Calculated properties

bare (0001)-oriented titanium surface, surface Ti atom (bonded to 10 Ti, and to C, O and Co of the adsorbate; 0.3 Å below the adsorbate-free surface's top heavy atom) beside the adsorbed product of the step CoCp(CO)2 → Co(C5H5)(CO)* + CO*, adsorbed at a surface density of 0.84 × 10¹⁴ per cm²; RPBE ΔSCF on r2SCAN+rVV10 geometries (remark: its lab check passed, but had no case like this; the product may have lower forms); BE(Ti 2p3/2) relative to the Fermi edge with single-line experimental calibration 453.56 eV; titanium 2p3/2 core-electron binding energy shift (ΔCEBE) from the same level in the substrate -0.17 eV
clean (100)-oriented TiN surface, surface Ti atom (bonded to 5 N, and to Al of the adsorbate; 0.1 Å below the adsorbate-free surface's top heavy atom) beside the adsorbed product of the step AlMe3 → AlMe2* + Me*, adsorbed at a surface density of 0.86 × 10¹⁴ per cm²; RPBE ΔSCF on r2SCAN+rVV10 geometries (remark: its lab check passed, but had no case like this; the program warned about the relaxation's electronic state; its calibration, in a metal, may not carry over; the product may have lower forms); BE(Ti 2p3/2) relative to the Fermi edge with single-line experimental calibration 454.64 eV
hydroxylated anatase TiO₂(001) surface (4.7 terminal OH/nm²), surface Ti atom (bonded to 5 O, and to N of the adsorbate; 1.5 Å below the adsorbate-free surface's top heavy atom; one of 2 alike) beside the adsorbed product of the step O-H* + Zr(NMe2)4 → O-Zr(NMe2)3* + HNMe2, adsorbed at a surface density of 0.78 × 10¹⁴ per cm²; PBEsol ΔSCF on r2SCAN+rVV10 geometries (remark: its lab check passed, but had no case like this; the real surface's full reconstruction is left out; its calibration, in a metal, may not carry over; the product may have lower forms; less sure, as electrons probably drifted into a level that the hole pulls down; less sure for a transition metal in a compound); Ti 2p3/2 core ionization energy (relative to the vacuum level of the surface with no adsorbate, calibrated using one experimental peak) 462.71 eV
amorphous HfO2 and amorphous SiO2 between TiN(001) electrodes with 1.7 more O per nm², Ti atom (bonded to 5 N at 2.05 to 2.25 Å and 1 Si at 2.87 Å; 1.9 Å from the defect's centre; in the electrode's outer plane against the amorphous SiO2) at an O vacancy (2.0 Å into the amorphous SiO2 from the electrode's outer plane) in a stack; r2SCAN ΔSCF (remark: atoms' shifts narrowly missed their lab check; one small model of the interface; the stack has a lower, rebuilt form); Ti 2p3/2 CEBE (zero at EF, scale calibrated to one measured line) 455.56 eV; Ti 2p binding energy shift with respect to the average peak position within the electrode without the defect 0.44 eV
bare C54-TiSi2(001), surface Ti atom (bonded to 8 Si, and to Si of the adsorbate; level with the adsorbate-free surface's top heavy atom; one of 2 alike) beside reacted SiCl2 (split into Si (on Si and Ti) and 2 × Cl (on Ti)), coverage 0.64 per nm²; r2SCAN ΔSCF on r2SCAN+rVV10 geometries (remark: its lab check passed, but had no case like this; the thin slab distorts; the surface is metastable, as it has a lower form; its calibration, in a metal, may not carry over; other products may be lower); BE(Ti 2p3/2) relative to the Fermi edge with single-line experimental calibration 453.90 eV
Si₀.₅Ge₀.₅(100) with all dimers as OH–Si–Ge–H, alternating in orientation along the row, Ti atom (in Cl3Ti; bonded to 3 Cl, and to O of the surface) of the adsorbed product of the step O-H* + TiCl4 → O-TiCl3* + HCl, adsorbed at a surface density of 0.82 × 10¹⁴ per cm²; HSE06 ΔSCF on r2SCAN+rVV10 geometries (remark: its lab check passed, but had no case like this; one random arrangement of the alloy; its calibration, in a metal, may not carry over; the product may have lower forms; less sure, as electrons probably drifted into a level that the hole pulls down; less sure for a transition metal in a compound); Ti 2p3/2 core ionization energy (relative to the vacuum level of the surface with no adsorbate, calibrated using one experimental peak) 461.45 eV
TiN(001)/amorphous HfO₂/TiN(001), Ti atom (bonded to 5 N at 2.03 to 2.12 Å and 1 O at 2.21 Å; bonded to the added O; 4.2 Å into the electrode from the electrode's outer plane) at O on N's site (4.2 Å into the electrode from the electrode's outer plane) in a stack; r2SCAN ΔSCF (remark: atoms' shifts narrowly missed their lab check; one small model of the interface; the stack has a lower, rebuilt form); Ti 2p3/2 CEBE (zero at EF, scale calibrated to one measured line) 455.11 eV; Ti 2p binding energy shift with respect to the average peak position within the electrode without the defect -0.07 eV
clean monoclinic ZrO₂(1̄11) slab, Ti atom (in I3Ti; bonded to 3 I, and to 2 O of the surface) of reacted TiI4 (split into I3Ti (on O and Zr) and I (on Zr)), adsorbed at a surface density of 0.75 × 10¹⁴ per cm²; r2SCAN ΔSCF on r2SCAN+rVV10 geometries (remark: its lab check passed, but had no case like this; its calibration, in a metal, may not carry over; other products may be lower; less sure, as electrons probably drifted into a level that the hole pulls down; less sure for a transition metal in a compound); Ti 2p3/2 core ionization energy (relative to the vacuum level of the surface with no adsorbate, calibrated using one experimental peak) 462.10 eV
monoclinic ZrO2(010) between TiN(001) electrodes with 5.5 more O per nm², Ti atom (bonded to 5 N at 1.96 to 2.16 Å and 1 O at 2.16 Å; bonded to the added O; 2.2 Å into the electrode from the electrode's other outer plane) at O on N's site (4.3 Å into the electrode from the electrode's outer plane) in a stack; LAK ΔSCF on r2SCAN geometries (remark: atoms' shifts narrowly missed their lab check; one small model of the interface); Ti 2p3/2 CEBE (zero at EF, scale calibrated to one measured line) 455.23 eV; Ti 2p binding energy shift with respect to the average peak position within the electrode without the defect 0.32 eV
orthorhombic Hf₀.₅Zr₀.₅O₂ slab between the (111) surfaces of two TiN electrodes, Ti atom (bonded to 3 N at 2.07 to 2.13 Å, 1 O at 2.16 Å and 1 Hf at 3.43 Å; 2.0 Å from the defect's centre; in the electrode's outer plane that the polarization points away from) at an O vacancy (1.4 Å outside the electrode's outer plane that the polarization points away from) in a stack; LAK ΔSCF on r2SCAN geometries (remark: atoms' shifts narrowly missed their lab check; one small model of the interface; the stack's own moments are left out); Ti 2p3/2 CEBE (zero at EF, scale calibrated to one measured line) 454.65 eV; Ti 2p binding energy shift with respect to the average peak position within the electrode without the defect -0.33 eV
non-crystalline Ta₂O₅ carrying 4.7 OH per nm² of surface, Ti atom (in C9H21O3Ti; bonded to 3 O, and to 3 O of the surface) of the adsorbed product of the step O-H* + Ti(OiPr)4 → O-Ti(OiPr)3* + iPrOH, adsorbed at a surface density of 0.79 × 10¹⁴ per cm²; HSE06 ΔSCF on r2SCAN+rVV10 geometries (remark: its lab check passed, but had no case like this; one small patch, and a learned potential made the glass; the surface is metastable, as it has a lower form; its calibration, in a metal, may not carry over; the product may have lower forms; less sure for a transition metal in a compound); Ti 2p3/2 core ionization energy (relative to the vacuum level of the surface with no adsorbate, calibrated using one experimental peak) 462.62 eV
monoclinic-phase HfO₂(001) capacitor with Ti₃AlC(001) electrodes, Ti atom (bonded to 1 C at 2.13 Å, 4 Al at 2.68 to 3.00 Å and 1 Hf at 3.19 Å; 2.9 Å from the defect's centre; in the electrode's outer plane) at F on O's site (2.7 Å into the monoclinic HfO2(001) from the electrode's outer plane) in a stack; LAK ΔSCF on r2SCAN geometries (remark: atoms' shifts narrowly missed their lab check; one small model of the interface; atoms move off their sites; the stack's own moments are left out); Ti 2p3/2 CEBE (zero at EF, scale calibrated to one measured line) 454.31 eV; Ti 2p binding energy shift with respect to the average peak position within the electrode without the defect 0.20 eV
pristine wurtzite ZnO(101̄0), Ti atom (in C9H21O3Ti; bonded to 3 O, and to 2 O and Zn of the surface) of the adsorbed product of the step Ti(OiPr)4 → Ti(OiPr)3* + OiPr*, adsorbed at a surface density of 0.75 × 10¹⁴ per cm²; HSE06 ΔSCF on r2SCAN+rVV10 geometries (remark: its lab check passed, but had no case like this; its calibration, in a metal, may not carry over; the product may have lower forms; less sure, as electrons probably drifted into a level that the hole pulls down; less sure for a transition metal in a compound); Ti 2p3/2 core ionization energy (relative to the vacuum level of the surface with no adsorbate, calibrated using one experimental peak) 463.28 eV